{"compound": "α-alumina", "space_group": "R-3c", "system": "substitutional As on the Al site, charge -3, spin 1/2, about C1 symmetry, nucleus: O with 3 Al at 1.81 to 1.85 Å and 1 As at 1.99 Å, 1.99 Å from the atom with the most spin", "method": "HSE06", "remark": "this charge is never the stable one", "oxygen-17 hyperfine interaction tensor eigenvalue closest to zero [MHz]": -39.8, "¹⁷O principal hyperfine coupling constant (middle by magnitude) [MHz]": -40.7, "¹⁷O principal hyperfine coupling constant (largest in magnitude) [MHz]": -71.9, "core contribution to the ¹⁷O Fermi contact term [MHz]": 7.11}
{"compound": "a-SiCN:H with 21 at.% H (modeled as Si46N32C26H28)", "system": "one CH4 molecule, at one cell's bottleneck, in a ring of 7 Si, 2 C and 5 N atoms, centred 0.42 Å from the nearest atom of the undisturbed glass, closest contact H to Si 1.86 Å, at the transition state", "method": "r2SCAN+rVV10", "remark": "the glass is a bond-switching model; bonds of the glass change; for the intact gas, which may also react with the glass", "highest harmonic normal-mode frequency of the gas species with the glass network fixed [1/cm]": 3420, "2nd highest harmonic frequency of the guest (host atoms fixed) [1/cm]": 3210, "harmonic vibrational frequency of the guest's 3rd highest mode with the glass atoms frozen [1/cm]": 3140, "4th highest harmonic frequency of the guest (host atoms fixed) [1/cm]": 3030, "5th highest harmonic frequency of the guest (host atoms fixed) [1/cm]": 1650, "6th highest harmonic frequency of the guest (host atoms fixed) [1/cm]": 1510}
{"compound": "GaN (wurtzite), Nd content 4.17% of cation sites", "system": "zero pressure, one Ga46Nd2N48 SQS", "method": "HSE06", "remark": "not checked against measurements", "clamped static relative permittivity perpendicular to the c axis": 9.73, "clamped static relative permittivity along the c axis": 10.86}
{"compound": "zinc-blende InAs", "space_group": "F-43m", "system": "Zn on In's site, charge -1", "method": "PBEsol (partly with r2SCAN force constants) + T-matrix", "remark": "not checked against measurements; the defect's scattering is probably a little low; a weak resonance can come from the cell's size; the change in the bonds probably reaches beyond the atoms calculated; the host's gap nearly or wholly closes in this functional", "ν_res for phonon scattering [THz]": 2.2}
{"compound": "gaseous FeCl2(CO)3", "system": "name: tricarbonyldichloroiron", "method": "ωB97X-D3(BJ)", "remark": "a ground state's spin is unsure", "Hirshfeld charge q(Fe) [e]": 0.24, "Hirshfeld charge per Cl atom [e]": -0.31, "lowest Hirshfeld charge on any carbonyl ligand [e]": 0.12, "highest Hirshfeld charge on any carbonyl ligand [e]": 0.16, "spin population (Hirshfeld) of the iron atom": 3.56, "Hirshfeld N_α − N_β for each Cl atom": 0.16}
{"compound": "MoO(H2O)(NH)* → MoO(NH)* + H2O* on the Mo/N-terminated β-Mo2N(001) surface", "method": "rev-vdW-DF2", "r(Mo···O) of the scissile bond in the transition structure [Å]": 3.16, "transition-state imaginary-mode wavenumber with immobile slab atoms, sign dropped [1/cm]": 63, "net charge on the adsorbate at the saddle point (Bader partitioning) [e]": -0.91, "ZPE correction to the forward barrier [eV]": -0.04}
{"compound": "Al3Ni2", "space_group": "P-3m1", "system": "fluorine displaced off-center from the nickel lattice site", "method": "r2SCAN + defect scattering theory", "remark": "not checked against measurements", "direction-averaged residual resistivity per atomic percent in the dilute limit [μΩ cm per at.%]": 23.9, "a-axis residual resistivity per atomic percent in the dilute limit [μΩ cm per at.%]": 19.5, "c-axis residual resistivity per atomic percent in the dilute limit [μΩ cm per at.%]": 32.6}
{"compound": "the reaction Ir(C2H4)2Cp(g) + 9 (CH3)2NNH2(g) → Ir(s) + 9 CH3NCH2(g) + 9 HCN(g) + 31/2 H2(g)", "method": "ωB97M-V with measured sublimation enthalpies", "remark": "this method missed its lab check", "ΔH(298 K) of reaction [eV]": 11.52}
{"compound": "clean rutile TiO2(110) surface after O → 2 F exchange at 2.6 O sites per nm²", "system": "surface unit cell of 1.15 nm²", "method": "r2SCAN+rVV10", "remark": "from a provisional projection; sensitive to the slab's thickness", "initial-state average ICOHP of the back bonds to O left unbroken, for surface Ti that gains 1 added F neighbours [eV]": -4.18, "mean ICOHP of the intact Ti–O back bonds after modification, for surface Ti bonded to 1 added F [eV]": -4.04}
{"compound": "bare (0001) face of Ru", "system": "one impact of a neutral 5 eV H atom, normal incidence, aimed 0.1 Å from the topmost Ru atom, impact parameters 0.10 Å to top-layer Ru and 1.48 Å to Ru lying 2.0 Å below the top, slab temperature 0 K", "method": "r2SCAN molecular dynamics", "remark": "not checked against measurements; the error in the total energy is over a tenth of the energy lost; one trajectory, not a mean; leaves out the loss to the electrons, which may be larger", "kinetic energy of the scattered H [eV]": 4.79, "percentage of initial kinetic energy retained by the reflected hydrogen [%]": 95.7}
{"compound": "amorphous In-Zn oxide (In:Zn = 1:5)", "system": "Zn atom (with a share of the trapped electrons; neighbours O at 1.97, 1.99 and 2.00 Å; nearest metal Zn at 2.61 Å; 2.11 Å from the defect) at an O vacancy (charge 0; the missing O was bonded to 4 Zn; nearest metals Zn at 1.4 Å, Zn at 1.7 Å, Zn at 2.1 Å, Zn at 2.5 Å and Zn at 3.6 Å)", "method": "HSE06 on r2SCAN geometries", "remark": "such values missed their lab check; a learned potential made the glass", "⁶⁷Zn NQCC (C_Q) [MHz]": 9.6, "electric field gradient asymmetry parameter": 0.56}
{"compound": "gas-phase reaction MoOF4 + HOSiH2OSiH2OH → MoO(OSiH2OSiH2OH)F3 + HF", "system": "path: proton relay through the neighboring OH; second reactant: a molecular model of a pair of neighbouring silanols; surface modeled: silica", "method": "ωB97X-D3(BJ)", "entropy change from separated reactants to the transition state on the singlet potential energy surface at 298 K and 1 bar [J/(mol K)]": -213.5, "ΔZPVE from the separated reactants to the singlet TS [kJ/mol]": -2.1}
{"compound": "amorphous SiO2 with 4.1 OH per 100 Å² of surface", "system": "reaction [C4H12NSi]* + Ru(C6H6)(chd) → [C4H12NSi]Ru(C6H6)* + chd (Ru(C6H6)(chd) = (benzene)(1,3-cyclohexadiene)ruthenium) at a full inhibitor layer of bis(dimethylamino)dimethylsilane (bound by SiMe2(NMe2)2 + H* → SiC4H12N* + C2H7N; 2.1 per nm²), A = 1.45 nm², P = 10 Pa", "method": "transition-state theory on ωB97M-V//r2SCAN+rVV10", "remark": "not checked against measurements; from a constrained structure, not a true saddle; one patch of a glass that a learned potential made; the slab has a lower form; the true top may be higher; with estimated vibrations", "base-10 logarithm of the unimolecular rate constant from the adsorbed state in s⁻¹ at 250 °C": -19.4}
{"compound": "clean Ge(001)-2×1", "system": "reaction Si3H8(g) → SiH(SiH3)2* + H* (dissociative adsorption) at the two atoms of one dimer (bare Ge and bare Ge), 2.56 nm² cell", "method": "r2SCAN+rVV10", "new Si-Ge bond length in the product [Å]": 2.39, "new H-Ge bond length in the product [Å]": 1.54}
{"compound": "Rh", "space_group": "Fm-3m", "system": "in shear on (110) along [001], other stresses relaxed", "method": "r²SCAN", "remark": "run without spin, though a magnetic state lies lower at the highest stress; past the first instability in r2SCAN", "bond length d of the most stretched Rh–Rh pair at a shear strain of 14% [Å]": 2.844, "bond length d of the most stretched Rh–Rh pair at a shear strain of 17.5% [Å]": 2.891, "bond length d of the most stretched Rh–Rh pair at a shear strain of 21% [Å]": 2.941, "bond length d of the most stretched Rh–Rh pair at a shear strain of 24.5% [Å]": 2.993, "bond length d of the most stretched Rh–Rh pair at a shear strain of 28% [Å]": 3.051, "bond length d of the most stretched Rh–Rh pair at a shear strain of 29.8% [Å]": 3.081}
{"compound": "the gas-phase dissociative electron attachment e⁻ + RuBr2(CO)2 → RuBr2(CO)⁻ + CO", "method": "r2SCAN-D4//ωB97X-D3(BJ)", "remark": "not checked against measurements", "0 K thermochemical threshold energy [eV]": -1.18}